DFT results

amorphous InGaZnO4 of low density (5.24 g/cm³), O atom (neighbours Ga at 1.86 Å (which has 4 O), Ga at 2.02 Å (5 O), In at 2.24 Å (6 O), In at 2.37 Å (5 O); 3.37 Å from the defect) at an O vacancy (charge 0; the missing O was bonded to 2 Ga and 1 Zn; nearest metals Zn at 1.5 Å, Ga at 1.5 Å, Ga at 2.6 Å, In at 3.3 Å and In at 3.8 Å) / r2SCAN (remark: not checked against measurements; a learned potential made the glass; includes a lasting rearrangement of the glass; with the core hole its sign may differ) / O 1s XPS binding energy shift (initial-state approximation) referenced to the mean of all O sites in the defect-free film: -0.17 eV / initial-state O 1s core-level binding energy shift relative to the same atom in the defect-free structure: -0.79 eV
reaction Zn(C2H5)(acac)* → Zn(acac)* + C2H5* on Ir(111), acac: acetylacetonate / RPBE//rev-vdW-DF2 (remark: this method puts whole depositions too far uphill) / reaction energy at infinite separation of the adsorbed species: -0.32 eV
HfZrO4 (space group Cmmm), Ge on Zr's site / DD-RSH-CAM / shortest Ge–O bond length, q = +2: 1.80 Å / Ge displacement from the ideal lattice site, charge state +2: 0.32 Å / shortest Ge–O bond length, q = +1: 1.85 Å / Ge displacement from the ideal lattice site, charge state +1: 0.18 Å / shortest Ge–O bond length, q = 0: 1.93 Å / Ge displacement from the ideal lattice site, charge state 0: 0.00 Å
a-SiO2 with a surface OH coverage of 4.1 per nm², reaction OH* + phenol → OPh* + H2O, A = 1.45 nm², P = 10 Pa / transition-state theory on optB88-vdW//r²SCAN+rVV10 (remark: r2SCAN+rVV10 missed its lab check on sticking probabilities; one patch of a glass that a learned potential made; the adsorbed and transition states count from slightly different forms of the surface; the slab has a lower form) / common logarithm of the net per-site reaction rate in s⁻¹ at 150 °C, competition from other reactions ignored: -3.7 / common logarithm of the net per-site reaction rate in s⁻¹ at 250 °C, competition from other reactions ignored: -2.5 / common logarithm of the net per-site reaction rate in s⁻¹ at 350 °C, competition from other reactions ignored: -2.2 / common logarithm of the net per-site reaction rate in s⁻¹ at 450 °C, competition from other reactions ignored: -1.9
+2 charge state of the peroxide created when holes self-trap in amorphous 4:2:3 In-Ga-Zn oxide, arithmetic mean over sites at the VB maximum / HSE06 (relaxed in HSE06) (remark: a learned potential made the glass; not checked against measurements, and a related check on crystals missed) / effective correlation energy U: -0.46 eV
silicon (100) surface (2×1) whose dimers each carry one hydrogen atom and one OH group, with all the groups on the same side of the row, Zr atom (in C11H24N3Zr; bonded to 3 N and 5 C, and to O of the surface) of reacted ZrCp(NMe2)3 (turned into C11H24N3Zr (with H from the slab, on O)), 0.85 nm⁻² coverage / PBEsol ΔSCF on r²SCAN+rVV10 geometries (remark: not checked against measurements; other products may be lower; less sure, as electrons probably drifted into a level that the hole pulls down; less sure for a transition metal in a compound) / core-level Zr 3d5/2 binding-energy shift (relative to Zr bonded to 3 N and 5 C in gaseous ZrCp(NMe2)3): -0.10 eV
gaseous SiMe3(NCO), name: (isocyanato)trimethylsilane / r²SCAN-D4//ωB97X-D3(BJ) (remark: not checked against measurements; the ion is at best metastable) / vertical detachment energy of the anion: 1.15 eV
perovskite SrTiO3 with 1 Al for Ti and 1 Ta for Ti in 4 formula units, lowest arrangement found, stress-free, space group P4/m / DD-PBE0 on r²SCAN+rVV10 geometries (remark: not checked against measurements) / computed energy gap: 3.46 eV
H-covered GaN(000-1), reaction SiH4(g) + H* → SiH3* + H2(g) (exchange with a surface group; the molecule's H atom bonds to the surface group's H atom, and the rest of the molecule stays on the surface) at a surface N atom, H on three top atoms in four, 1.05 nm² cell / r²SCAN+rVV10 / ZPE correction to the activation barrier, relative to the adsorbed state: -0.15 eV / ZPE(TS) − ZPE(separated reactants): -0.08 eV / ΔZPE_ads before reaction: 0.06 eV / ΔZPE of reaction (separated reactants → separated products): -0.17 eV
rutile GeO2, F interstitial defect, in the lowest-energy configuration along its migration path / HSE06 (remark: a rival form or path lies close; not checked against measurements) / lowest principal value of the elastic dipole tensor for q = -1, E_F = E_VBM (positive = expansive): 6.6 eV / elastic dipole tensor, middle principal component, q = -1, E_F at VBM, positive if the defect expands the lattice: 9.8 eV / maximum principal elastic dipole, charge -1, E_F − E_VBM = 0 (positive for expansion): 16.1 eV
gas-phase ion-pair formation e⁻ + Me2C=CH2 → CH3C(CH)CH3⁺ (rearranged) + H⁻ + e⁻, parent molecule: isobutene / PBE0-D3(BJ)//ωB97X-D3(BJ) (remark: not checked against measurements) / thermochemical onset at 0 K: 11.11 eV
beta-Si3N4 (space group P63/m), P on Si's site, net spin 0 μB at charge -1 and 1 μB at charge -2 / DD-r²SCAN (remark: it has rearranged away from the named sites; one charge is never the lowest (negative U); such values missed their lab check) / Franck–Condon relaxation energy in charge state -1 after a vertical transition from charge state -2: 2.22 eV / electron–phonon coupling strength (Huang–Rhys factor) in charge state -1, from the geometry of charge state -2: 30 / ħΩ (charge -1, -1/-2 configuration coordinate): 70 meV / ħΩ (charge -2, -1/-2 configuration coordinate): 38 meV / luminescence band width at 0 K for capture of a hole by the defect with charge -2: 0.67 eV